formula  space group  theory  remark  result
Li5Si2 (0001)  R-3m  RPBE  on (0001), N next to Li, H to Li and Si  dissociative adsorption barrier of gas-phase NH3 (RPBE) 0.43 eV; dissociation barrier of adsorbed NH3 (RPBE) 0.97 eV; ETS for NH3 dissociation in RPBE 0.43 eV; DFT-RPBE energy of side-by-side NH3 dissociation products -0.93 eV
Al3As3Be2Te2 (100)  Imm2  RPBE  on (100), with the saddle 0.30 eV below the gas  dissociative adsorption barrier of gas-phase NH3 (RPBE) 0.00 eV